First-principles data

[r2SCAN ΔSCF] amorphous In-Zn oxide (In:Zn = 2:1), O atom (of those within 4 Å) whose 1s level changes most at interstitial H (charge -1) (remark: not checked against measurements; a learned potential made the glass; some sites may ionize in a larger cell; some sites aren't minima in HSE06; some sites include a lasting rearrangement of the glass; most sites probably have a lower form): scatter (1σ) of the core-level O 1s binding-energy shift (over 33 sites) = 0.37 eV
[LAK ΔSCF on r2SCAN geometries] a-InGaZnO₄ model prepared by cooling at 270 K/ps, hydroxyl's O at interstitial H (charge -1; with two electrons trapped on metals) (remark: a learned potential made the glass; some sites may ionize in a larger cell; some sites aren't minima in HSE06; most sites include a lasting rearrangement of the glass; most sites are probably less stable than at charge +1): scatter (1σ) of the core-level O 1s binding-energy shift (over 34 sites) = 0.53 eV